Computed values

Q: What does HSE06 give for YbLu3Co8 (P-4m2)?
A: The density of states within about 0.4 eV of the Fermi energy is 0.382 states/eV per atom, the spin polarisation near the Fermi level is -11.56 % and the maximum site-projected spin moment is 1.832 μ_B.

Q: What does BLYP give for CuAgIn (Cc)?
A: The density of states within about 0.4 eV of the Fermi energy is 0.240 states/eV per atom.

Task: estimate the mBEEF result for Au$_3$Li (Fmmm).
Answer: density of states within about 0.4 eV of the Fermi energy 0.214 states/eV per atom

Task: estimate the HISS result for α-zirconium (P6$_3$/mmc).
Answer: density of states within about 0.4 eV of the Fermi energy 0.623 states/eV per atom

Q: What does N12 give for V6Cu3Ag (Amm2)?
A: The density of states within about 0.4 eV of the Fermi energy is 0.847 states/eV per atom and the alloy formation enthalpy from the I4/mmm parent compounds V$_3$Ag$_2$ and V$_3$Cu$_2$ is 28.76 meV per atom.

Q: What does r²SCAN+rVV10 give for Nb$_{10}$MnRe (I4/mmm)?
A: The density of states within about 0.4 eV of the Fermi energy is 0.912 states/eV per atom and the alloy formation enthalpy from the P4/mmm parent compounds Nb$_5$Mn and Nb$_5$Re is 4.310 meV per atom.

Task: estimate the HSE06+D3(BJ) result for W$_2$Re$_2$S$_7$Se (P3m1).
Answer: density of states within about 0.4 eV of the Fermi energy 0.327 states/eV per atom

Task: estimate the r²SCAN+D3(BJ) result for VZr2Se2S4 (C2/m).
Answer: density of states within about 0.4 eV of the Fermi energy 0.322 states/eV per atom, spin polarisation near the Fermi level 74.60 %, maximum zone-centre phonon frequency ω$_{max}$ of the modelled cell 327.3 1/cm and maximum site-projected spin moment 1.171 μ_B